| compound | space group | system | theory | remark | result |
|---|---|---|---|---|---|
| PtCu4Ga | P-3m1 | (11-20) surface, 4.1 Å film | DFT (r2SCAN) | - | E_vac − E_F 4.57 eV |
| magnesium lanthanum vanadium oxide MgLa2VO6 | R-3, no. 148 | (11-20) slab, 8.3 Å slab | DFT (r2SCAN) | - | surface energy σ 1.17 J/m² |
| intermetallic NbMo5 | C2/m, no. 12 | - | WC | - | DOS within ~0.4 eV of E_F 0.595 states/eV per atom |
| CGeSi2 | Pmm2, no. 25 | - | GFN1-xTB (tight binding) | - | DOS within ~0.4 eV of E_F 0.097 states/eV per atom |
| BaPd6Ge4 | P-6m2 | - | r2SCAN+SOC | - | DOS within ~0.4 eV of E_F 0.415 states/eV per atom |
| intermetallic Hf5Co4Pd (110) | P4/mmm, no. 123 | 8.8 Å slab | DFT (r2SCAN) | - | magnetic moment per atom 0.25 μB per atom |
| ordered Ge2.5Si1.5C3 | Cm, no. 8 | P on the Ge site (PGe) (site 5 of 5), substituted fraction x = 1/20 | DFT (r2SCAN) | - | lattice parameter along the a axis 23.70 Å; length of lattice vector b 3.238 Å; unit-cell parameter c 4.730 Å; ⟨d⟩ from the doped site to its 2 NNs 1.914 Å; volume change per atom -0.713 % |
| AgCoCl3 | - | sheet | vdW-DF2 | - | largest single-site spin moment (m_max) 2.423 μB |
| hafnium titanium nitride HfTi5N6 | P4/mmm, no. 123 | neutral N monovacancy (VN) (site 3 of 4), periodic cell with 48 atoms | DFT (r2SCAN) | - | DOS within ~0.4 eV of E_F 0.420 states/eV per atom |
| zinc metatitanate (ZnTiO3) | P-1, no. 2 | (100) slab, 9.9 Å slab | r2SCAN+D3(BJ) | - | surface energy σ 0.68 J/m² |
| Al2GeSe | I-42d, no. 122 | - | DFT-PBEsol | - | Debye temperature (elastic) 336.1 K |
| Ga3As2Sb | R3 | neutral Ga vacancy (site 4 of 4), 24-atom cell, from the pure elements | AM05 | doubtful: it includes the strain energy of another functional's geometry | E_form 2.71 eV |
| Y2Ir5P2 | P4/mmm | - | hybrid DFT (HSE06) | - | DOS within ~0.4 eV of E_F 0.247 states/eV per atom |
| intermetallic HoCuPb | P63mc, no. 186 | - | TM | - | calculated electronic band gap 0.00 eV |
| palladium copper silver bromide Pd2CuAgBr12 | C2/m, no. 12 | - | r2SCAN+D3(BJ) | - | E_form -0.47 eV atom⁻¹ |
| titanium molybdenum silicide Ti2Mo3Si4 | P21/c, no. 14 | - | PET-OMAD-S (machine-learned potential) | - | bulk modulus B 184 GPa |
| intermetallic MoCo2 (001) | Cmcm, no. 63 | 10.2 Å slab | hybrid DFT (HSE06) | doubtful | E_vac − E_F 4.72 eV |
| intermetallic Ba2CuGa7 | C222, no. 21 | Zn on the Ga site (ZnGa) (site 1 of 5), substituted fraction x = 1/21 | DFT (r2SCAN) | - | substitutional energy 0.29 eV |
| potassium sodium rhodium hydride K2NaRhH6 | P-3m1, no. 164 | neutral H monovacancy (VH), periodic cell with 30 atoms | DFT-PBEsol | - | M_tot per cell 1 μB; largest single-site spin moment (m_max) 0.155 μB |
| intermetallic Ba5Ag | P4/mmm, no. 123 | - | hybrid DFT (HSE06) | - | DOS within ~0.4 eV of E_F 1.188 states/eV per atom |
| barium lanthanum iron sulfide BaLa2FeS5 | I4/mcm, no. 140 | neutral La monovacancy (VLa), 36-atom supercell, referenced to the pure elements | DFT (r2SCAN) | - | E_form 5.55 eV |
| hcp metallic silver | - | Nb at a substitutional site (NbAg), substituted fraction x = 1/36 | DFT (r2SCAN) | - | substitutional energy 2.06 eV |
| Nb4W3Mo2 | P-3m1 | (10-10) surface, 7.8 Å film | hybrid DFT (HSE06) | - | E_vac − E_F 3.93 eV |
| Br2I4Mg2Mn | C2/m, no. 12 | - | DFT (LDA) | doubtful: it includes the strain energy of another functional's geometry | E_form -1.23 eV atom⁻¹ |
| beryllium thallium bromide BeTlBr3 | C2/m, no. 12 | (001) slab, 16.3 Å slab | r2SCAN+rVV10 | - | valence band maximum below the vacuum level 6.84 eV |
| reidite (zirconium(IV) silicate) | - | K on the Zr site (KZr), substituted fraction x = 1/4 | DFT (LDA) | doubtful: it includes the strain energy of another functional's geometry | substitutional energy 13.15 eV |
| ordered Mg0.625Zn0.375 | C2/m, no. 12 | - | hybrid DFT (HSE06) | doubtful | DOS within ~0.4 eV of E_F 0.281 states/eV per atom |
| AgC2N2H4S | P-1, no. 2 | Cd on the Ag site (CdAg), substituted fraction x = 1/6 | DFT-PBEsol | - | M_tot per cell 1 μB; largest single-site spin moment (m_max) 0.194 μB |
| niobium vanadium oxide NbVO5 | Pmn21, no. 31 | - | DFT-PBEsol | - | E_form -2.49 eV atom⁻¹ |
| Al3N2As | I-4m2 | under -0.75% of biaxial strain in the (001) plane (on the ordered crystal's own axes) | hybrid DFT (HSE06) | - | DOS within ~0.4 eV of E_F 0.049 states/eV per atom |
| strontium ruthenium iridium silicide SrRuIrSi2 | I-4m2, no. 119 | (100) slab, 10.4 Å slab | MVS | - | E_vac − E_F 3.89 eV |
| barium copper silver oxide Ba2Cu3AgO4 | C2/m, no. 12 | - | DFT (r2SCAN) | - | onset energy of strong light absorption (abs. coeff. 10/μm) 2.656 eV; optical reflectivity at a wavelength of 589 nm 20.97 %; 589 nm refractive index 2.688; k (589 nm) 0.056; 193 nm refractive index 1.762; k (193 nm) 1.166 |